When the band of the Si-O stretch of OH bonded to Si (mixed with the motion of the slab's own bonds; the higher in wavenumber of 2 such; one mode per cell) at the reacting site after the step O-H* + HfCp(NMe2)3 → O-Hf(C5H5)(NMe2)2* + HNMe2 on hydroxylated α-cristobalite SiO2(101) (single silanols, 4.9 OH/nm²) (cell area 1.6 nm²) is calculated with rev-vdW-DF2 (remark: the product may have lower forms), the average bond length for the stretching mode is 1.623 Å.
When rutile TiO2 with 2 Er for Ti and 1 O vacancy in 8 formula units (lowest arrangement found, stress-free, space group Imm2, the ideal rutile cell's axes a ≤ b, single domain at 0 K and fixed strain) is calculated with LDA (remark: the same calculation in r2SCAN+rVV10 missed its lab check; undoped rutile TiO2 comes out much too soft), the large-signal permittivity along c over ±1 MV/cm is 38.1, the Pc(Ec = 1 MV/cm) − Pc(0) for a field along c is 3.28 μC cm⁻² and the dielectric energy density at an applied field of 1 MV/cm in the c direction is 1.64 J/cm³.
We ran HSE06-D3(BJ) on r²SCAN+rVV10 geometries on one O2 molecule on free-standing nanoporous monolayer h-BN (one six-atom ring removed, 6 rim atoms each terminated by one H) (remark: r2SCAN+rVV10 missed its lab check on the few such cases measured; bonds of the sheet break open; the molecule pulls one of the sheet's atoms from its place; one such state, which may not be the lowest) and found that its energy relative to the free gas (dissociated and chemisorbed) is -6.76 eV.
We ran r²SCAN-D4//ωB97X-D3(BJ) on the gas-phase ligand exchange Rh(CH2CHCH2)3 + SiH(CH3)3 → RhH(CH2CHCH2)2 + Si(CH2CHCH2)(CH3)3 (remark: not checked against measurements) and found that its activation enthalpy at 298 K relative to the separated reactants on the singlet surface is 126.9 kJ/mol.